We ran r²SCAN+rVV10 on the reaction RuCp2 → Ru(C5H5)* + C5H5* (RuCp2 = bis(cyclopentadienyl)ruthenium) on amorphous HfO$_{2}$ with 6.7 OH/nm² (1.19 nm² supercell) (remark: crowded by its periodic images; one patch of a glass that a learned potential made; the saddle covers only part of the step; the saddle may be that of another motion) and found that its Ru-O distance at the transition state (a bond that the reaction forms) is 2.11 Å, its C-Hf distance at the transition state (a bond that the reaction forms) is 2.66 Å, its Ru-C distance at the transition state (a bond that the reaction breaks, shortest of 5) is 2.96 Å, its Ru-C distance at the transition state (a bond that the reaction breaks, longest of 5) is 4.95 Å and its lower bound on the transition state's imaginary frequency is 46 cm-1.